Compound; Case; Method; Remark; Lowest temperature of the ALD window (scanned from 50 to 400 °C) [°C]
thermal ALD of Ru on Ru(0001) from Ru(hfac)2(CO)2, then HCOOH; doses: 10 Pa for 2 s then 100 Pa for 10 s, with 5 s purges, hfac: hexafluoroacetylacetonate; a mean-field microkinetic model on rev-vdW-DF2 (worse than guessing on published processes); "this model missed its lab check; the model has no sink for the precursor's carbon, so any that stays limits growth; rests on which adsorbates are assumed to crowd each other; the precursor may go on decomposing, so the real window may end far lower; the film may be impure"; 375